Computed values

HgBr [I4/mmm], +3.38% shear strain between [110] and [001] / rev-vdW-DF2 / conduction-band effective mass: 0.32 mₑ
AlB7N8 [Cm, no. 8] / PBE+D3(BJ) (remark: doubtful) / conduction-band effective mass: 0.94 mₑ
cubic LaAlO3 [Pm-3m], +1.6% biaxial strain in the (001) plane / DFT (PBE) / conduction-band effective mass: 0.55 mₑ
LaBi2AlO6 [R3, no. 146] / PW91 / conduction-band effective mass: 0.89 mₑ
BaSrHfZrO6 [P2/m, no. 10], at a pressure of 6 GPa / RPBE / conduction-band effective mass: 0.51 mₑ
TaNbN2 [Imm2, no. 44] / mBJ / conduction-band effective mass: 0.54 mₑ
Sc2BiAlO6 [R3, no. 146] / DFT-LDA / conduction-band effective mass: 0.76 mₑ
NaCrO2 [C2/m, no. 12], (001) plane strained biaxially by -4.5% / DFT (PBEsol) (remark: doubtful) / conduction-band effective mass: 1.55 mₑ
MgZn3S3Se [R3m, no. 160] / DFT (PBE) / conduction-band effective mass: 0.17 mₑ
MgSnS3 [P1] / AM05 (remark: doubtful) / conduction-band effective mass: 0.16 mₑ
WMoO6 [P21/m, no. 11], (001) plane strained biaxially by +2% / r2SCAN+rVV10 / conduction-band effective mass: 0.83 mₑ
Ba3CdTa2O9 [P-3m1, no. 164], (0001) plane strained biaxially by +0.75% / DFT (PBE) / conduction-band effective mass: 0.97 mₑ